Compound  Space group  System  Method  Remark  K 2p binding energy minus that of interstitial potassium in charge state +1 [eV]  Initial-state contribution to the K 2p core-level shift relative to interstitial K in charge state +1 [eV]  Final-state contribution to the K 2p core-level shift relative to interstitial K in charge state +1 [eV]
α-quartz SiO2  P3221  C on O's site next to interstitial K, charge -1, atom: K with 8 O at 2.49 to 3.01 Å and 1 Si at 3.00 Å, part of the defect  r2SCAN ΔSCF  such values missed their lab check, which had only other elements  -1.31  -1.45  0.14